Computed values

## Na₂Ge₂O₃ in No. 199
PBE0 results
ΔEf: -1.4 eV atom⁻¹

## BiAsTe₃ in No. 43, neutral Bi vacancy
r2SCAN+rVV10 results
change in net spin moment caused by a single vacancy: 0.00 μ_B

## intermetallic TaPd₂ in No. 71
DFT-r2SCAN results
mass density: 14.03 g/cm³
E_compound − E_competing phases: -11 meV atom⁻¹
cohesive energy of the solid: 5.84 eV atom⁻¹
density of states at the Fermi level: 0.57 per eV per atom

## Sc2Ti3C4 in C2/m
DFT-r2SCAN results
ΔEf: -0.8 eV atom⁻¹

## Sc2O3 in R-3c, (11-20) surface
DFT-r2SCAN results
surface energy: 1.7 J m⁻²

## AgCuWS₄ (silver copper tungsten sulfide) in No. 23
DFT-r2SCAN results
bulk modulus K: 20 GPa

## intermetallic Co₂Al₉ in No. 14
DFT-r2SCAN results
shear modulus μ: 83 GPa
Young's modulus: 201 GPa

## LuSc2WRu4 in Fd-3m
DFT-r2SCAN results
bulk modulus K: 185 GPa

## BaSr2SiO5 in I4/mcm
DFT-HSE06 results
calculated minimum direct band gap: 5.43 eV

## intermetallic FeAl(101) surface in No. 123
DFT-r2SCAN results
electron work function: 4.7 eV

## BSe in R3m
rev-vdW-DF2 results
volume: 16 Å3/atom

## Ba₂BiO (barium bismuth oxide) in No. 140
r2SCAN+rVV10 results
mass density: 6.34 g/cm³
E_compound − E_competing phases: -39 meV atom⁻¹
cohesive energy of the solid: 4.48 eV atom⁻¹
density of states at the Fermi level: 0.11 per eV per atom